Computed values

Compound & Case & Method & Remark & O-N bond length [Å] & Highest harmonic wavenumber of the defect's atoms, with the host held [cm-1] & Bader charge of that O [e] & Bader charge of that N [e] \\
\hline
nitrogen-on-oxygen substitutional defect in InGaZnO4 (amorphous, low density, 5.24 g/cm³) & charge +1, as N bonded to an O, with O bonded to In at 2.28 Å, In at 2.29 Å, Zn at 2.36 Å, In at 2.61 Å, and N bonded to Ga at 1.91 Å, Zn at 1.94 Å, In at 2.21 Å & DFT (r2SCAN) & a learned potential made the glass & 1.528 & 787 & -0.89 & -0.94 \\
nitrogen-on-oxygen substitutional defect in Ga2O3 (amorphous) & charge +1, as N bonded to an O, with O bonded to Ga at 1.90 Å, Ga at 1.91 Å, and N bonded to Ga at 1.84 Å, Ga at 1.93 Å & DFT (r2SCAN) & a learned potential made the glass & 1.494 & 864 & -0.94 & -0.86 \\
nitrogen-on-oxygen substitutional defect in In2O3 (amorphous) & charge +1, as N bonded to an O, with O bonded to In at 2.09 Å, and N bonded to In at 2.07 Å, In at 2.17 Å, In at 2.31 Å & DFT (r2SCAN) & a learned potential made the glass & 1.497 & 786 & -0.83 & -0.86 \\
nitrogen substituting for oxygen in amorphous indium gallium oxide with In:Ga = 1:5 & charge +1, as N bonded to an O, with O bonded to Ga at 1.87 Å, and N bonded to Ga at 1.95 Å, Ga at 1.96 Å, Ga at 1.98 Å & DFT (r2SCAN) & a learned potential made the glass & 1.486 & 863 & -0.85 & -0.95 \\